With DFT (r2SCAN), we obtain for triclinic Ti4Ta2Nb (No. 2) a mean Bader basin volume (Ti) of 14.3 Å³, a mean Bader basin volume (Ta) of 22.7 Å³ and a mean Bader basin volume (Nb) of 20.7 Å³.
Calculations on Ce8C3O4N (R-3m) with DFT (r2SCAN) yield a mean Bader basin volume (Ce) of 18.9 Å³, a mean Bader basin volume (C) of 16.7 Å³, a mean Bader basin volume (O) of 13.1 Å³ and a mean Bader basin volume (N) of 14.8 Å³.
Calculations on Ba2PtBi2 (C2/m) with r2SCAN+rVV10 yield a mean Bader basin volume (Ba) of 29.6 Å³, a mean Bader basin volume (Pt) of 29.8 Å³ and a mean Bader basin volume (Bi) of 39.7 Å³.
Calculations on HfPt8 (I4/mmm) with DFT (r2SCAN) yield a mean Bader basin volume (Hf) of 10.9 Å³ and a mean Bader basin volume (Pt) of 16.2 Å³.
With DFT (r2SCAN), we obtain for monoclinic Li3Tl2RhO6 (No. 12) a mean Bader basin volume (Li) of 3.3 Å³, a mean Bader basin volume (Tl) of 16.4 Å³, a mean Bader basin volume (Rh) of 11.3 Å³ and a mean Bader basin volume (O) of 13.7 Å³.
With DFT (r2SCAN), we obtain for MnFeB3 (Cmcm) a mean Bader basin volume (Mn) of 8.2 Å³, a mean Bader basin volume (Fe) of 9.1 Å³ and a mean Bader basin volume (B) of 7.4 Å³.
With r2SCAN+rVV10, we obtain for monoclinic Ac3AsS5Cl2 (No. 9) a mean Bader basin volume (Ac) of 23.9 Å³, a mean Bader basin volume (As) of 19.4 Å³, a mean Bader basin volume (S) of 28.9 Å³ and a mean Bader basin volume (Cl) of 31.2 Å³.
Calculations on tetragonal LaYCo2Si2 (No. 99) with DFT (r2SCAN) yield a mean Bader basin volume (La) of 24.7 Å³, a mean Bader basin volume (Y) of 17.8 Å³, a mean Bader basin volume (Co) of 13.8 Å³ and a mean Bader basin volume (Si) of 21.7 Å³.
Calculations on orthorhombic Li5PSe4F2 (No. 38) with DFT (r2SCAN) yield a mean Bader basin volume (Li) of 3.9 Å³, a mean Bader basin volume (P) of 14.6 Å³, a mean Bader basin volume (Se) of 36.3 Å³ and a mean Bader basin volume (F) of 21.0 Å³.
With r2SCAN+rVV10, we obtain for PbYbBr4 (P2/m) a mean Bader basin volume (Pb) of 25.5 Å³, a mean Bader basin volume (Yb) of 17.0 Å³ and a mean Bader basin volume (Br) of 39.0 Å³.
With DFT (r2SCAN), we obtain for rhombohedral Na6Au2Ga (No. 166) a mean Bader basin volume (Na) of 12.1 Å³, a mean Bader basin volume (Au) of 57.3 Å³ and a mean Bader basin volume (Ga) of 38.5 Å³.
Calculations on triclinic Nb9Te8 (No. 1) with DFT (r2SCAN) yield a mean Bader basin volume (Nb) of 16.6 Å³ and a mean Bader basin volume (Te) of 32.9 Å³.
With DFT (r2SCAN), we obtain for Sc4SnSbO (Cmcm) a mean Bader basin volume (Sc) of 12.4 Å³, a mean Bader basin volume (Sn) of 39.5 Å³, a mean Bader basin volume (Sb) of 39.1 Å³ and a mean Bader basin volume (O) of 12.6 Å³.
Calculations on orthorhombic Er3CrS6 (No. 58) with DFT (r2SCAN) yield a mean Bader basin volume (Er) of 14.4 Å³, a mean Bader basin volume (Cr) of 9.8 Å³ and a mean Bader basin volume (S) of 23.7 Å³.
Calculations on triclinic C14H32Cl8Fe2N4O6 (No. 2) with r2SCAN+rVV10 yield a mean Bader basin volume (N) of 8.7 Å³, a mean Bader basin volume (H) of 4.8 Å³, a mean Bader basin volume (Fe) of 8.8 Å³, a mean Bader basin volume (C) of 7.5 Å³, a mean Bader basin volume (O) of 16.0 Å³ and a mean Bader basin volume (Cl) of 31.8 Å³.
Calculations on triclinic C10H12N4O2SZn (No. 2) with r2SCAN+rVV10 yield a mean Bader basin volume (Zn) of 10.6 Å³, a mean Bader basin volume (C) of 9.2 Å³, a mean Bader basin volume (O) of 15.5 Å³, a mean Bader basin volume (N) of 13.3 Å³, a mean Bader basin volume (H) of 5.7 Å³ and a mean Bader basin volume (S) of 30.3 Å³.
Calculations on monoclinic Ca2Mn2O5 (No. 8) with r2SCAN+U yield a mean Bader basin volume (Ca) of 11.6 Å³, a mean Bader basin volume (Mn) of 9.2 Å³ and a mean Bader basin volume (O) of 13.8 Å³.
Calculations on V6NiRu (Pm-3) with DFT (r2SCAN) yield a mean Bader basin volume (V) of 11.1 Å³, a mean Bader basin volume (Ni) of 16.2 Å³ and a mean Bader basin volume (Ru) of 20.5 Å³.
Calculations on tetragonal HfRh4 (No. 87) with DFT (r2SCAN) yield a mean Bader basin volume (Hf) of 11.8 Å³ and a mean Bader basin volume (Rh) of 15.7 Å³.
Calculations on triclinic Au6GaGe (No. 2) with DFT (r2SCAN) yield a mean Bader basin volume (Au) of 19.1 Å³, a mean Bader basin volume (Ga) of 12.8 Å³ and a mean Bader basin volume (Ge) of 15.3 Å³.
With DFT (r2SCAN), we obtain for eta-carbide W4Fe2C a mean Bader basin volume (W) of 14.8 Å³, a mean Bader basin volume (Fe) of 11.1 Å³ and a mean Bader basin volume (C) of 9.7 Å³.
Calculations on monoclinic IrGeAs (No. 14) with DFT (r2SCAN) yield a mean Bader basin volume (Ir) of 18.6 Å³, a mean Bader basin volume (Ge) of 14.9 Å³ and a mean Bader basin volume (As) of 17.6 Å³.
Calculations on orthorhombic CaPd6Pt6 (No. 71) with DFT (r2SCAN) yield a mean Bader basin volume (Ca) of 13.1 Å³, a mean Bader basin volume (Pd) of 16.5 Å³ and a mean Bader basin volume (Pt) of 17.4 Å³.
With DFT (r2SCAN), we obtain for Ti2Pd2Cu2InGa (P-4m2) a mean Bader basin volume (Ti) of 10.3 Å³, a mean Bader basin volume (Pd) of 19.3 Å³, a mean Bader basin volume (Cu) of 14.4 Å³, a mean Bader basin volume (In) of 17.5 Å³ and a mean Bader basin volume (Ga) of 13.9 Å³.
With DFT (r2SCAN), we obtain for Ti6MoBi2 (P-62m) a mean Bader basin volume (Ti) of 13.5 Å³, a mean Bader basin volume (Mo) of 28.0 Å³ and a mean Bader basin volume (Bi) of 31.6 Å³.
With DFT (r2SCAN), we obtain for orthorhombic Rb2PbO3 (No. 62) a mean Bader basin volume (Rb) of 26.0 Å³, a mean Bader basin volume (Pb) of 17.0 Å³ and a mean Bader basin volume (O) of 17.7 Å³.
With r2SCAN+rVV10, we obtain for trigonal RaSr2Bi2 (No. 164) a mean Bader basin volume (Ra) of 37.6 Å³, a mean Bader basin volume (Sr) of 24.9 Å³ and a mean Bader basin volume (Bi) of 70.5 Å³.
Calculations on orthorhombic Sr2ScInSe5 (No. 36) with r2SCAN+rVV10 yield a mean Bader basin volume (Sr) of 19.4 Å³, a mean Bader basin volume (Sc) of 11.2 Å³, a mean Bader basin volume (In) of 19.0 Å³ and a mean Bader basin volume (Se) of 33.8 Å³.
Calculations on orthorhombic scandium phosphate (ScPO4) (No. 63) with DFT (r2SCAN) yield a mean Bader basin volume (Sc) of 8.6 Å³, a mean Bader basin volume (P) of 2.8 Å³ and a mean Bader basin volume (O) of 14.8 Å³.
With DFT (r2SCAN), we obtain for hexagonal zirconium monophosphide (No. 194) a mean Bader basin volume (Zr) of 13.6 Å³ and a mean Bader basin volume (P) of 23.8 Å³.
With DFT (r2SCAN), we obtain for orthorhombic La2Ni2Zn (No. 65) a mean Bader basin volume (La) of 23.0 Å³, a mean Bader basin volume (Ni) of 18.1 Å³ and a mean Bader basin volume (Zn) of 24.8 Å³.
With r2SCAN+rVV10, we obtain for La6PTe5 (C2/m) a mean Bader basin volume (La) of 24.5 Å³, a mean Bader basin volume (P) of 33.6 Å³ and a mean Bader basin volume (Te) of 42.4 Å³.